Sc2PbC [P63/mmc] by r2SCAN+rVV10 => average volume per atom 18.6 Å³/atom
HCN [Imm2] by rev-vdW-DF2 => density 1.13 g/cm3, E_compound − E_competing phases 483 meV/atom
strontium lanthanum titanium oxide SrLa4Ti4O15 [P-3c1] by PBEsol, of the electrons alone, at long wavelengths => optical index n 2.478, n_max − n_min 0.126
francium yttrium actinium sulfide Fr2YAcS4 [P-3m1] by hybrid DFT (HSE06) => computed E_gap 3.27 eV
neodymium nickel arsenide NdNi2As2 [I4/mmm] by DFT (r2SCAN) (remark: 4f moments left out) => net magnetization 0.00 Bohr magnetons per atom
sodium lithium zinc telluride NaLiZnTe2 [P3m1] by r2SCAN+rVV10 => net magnetization 0.00 Bohr magnetons per atom
BaIn4 [I4/mmm] by r2SCAN+rVV10, for the best-conducting or the mean polarisation => first plasmon energy E_p (best-conducting or mean polarisation) 10.68 eV
beryllium vanadium oxide BeV2O6 [C2] by r2SCAN+rVV10 => density 2.13 g/cm3, E_compound − E_competing phases 76 meV/atom, cohesive energy 5.97 eV per atom
praseodymium rhodium iridium boride PrRh2IrB2 [P6222] by r2SCAN+rVV10 => density 11.46 g/cm3, E_compound − E_competing phases 30 meV/atom, electronic density of states at the Fermi level N(E_F) 0.47 per eV per atom
orthorhombic Li4SnS4 by G0W0@r2SCAN => minimum direct band gap E_g (G0W0 on r2SCAN) 4.28 eV, difference between the direct and fundamental band gaps (G0W0 from r2SCAN) 0.00 eV; vs experimental value: band gap = 3.54 eV (orthorhombic)
Sr4As2BrCl [P2/m] by G0W0 with spin-orbit coupling => computed E_gap 2.45 eV
scandium cadmium tin carbide Sc2Cd6SnC [R3m] by r2SCAN, from the optical spectrum => free-carrier plasma energy 4.31 eV